First-principles data

orthorhombic (Pca2_1) Hf0.5Zr0.5O2(001) ferroelectric capacitor with O-terminated IrO2(100) electrodes at zero bias, 8 cation planes thick, ordered alloy, rutile IrO2 strained to fit the film, abrupt single-domain model, polarization counted from cubic fluorite, with 1/2 O removed and 1/2 F added for each outermost cation at its top interface, polarized toward the top interface, at the interface that the polarization points away from | r²SCAN+rVV10 (remark: not checked against measurements; an electrode reconstructed; the film became distorted at an interface; the film reconstructed here) | density of atomic contacts across the interface between film-side Hf and electrode-side O 6.3 per nm² | shortest distance from a film hafnium atom to an electrode oxygen atom 2.14 Å | mean interfacial bond length between film Hf and electrode O 2.40 Å | density of atomic contacts across the interface between film-side Zr and electrode-side Ir 7.6 per nm² | shortest distance from a film zirconium atom to an electrode iridium atom 2.88 Å | mean interfacial bond length between film Zr and electrode Ir 3.38 Å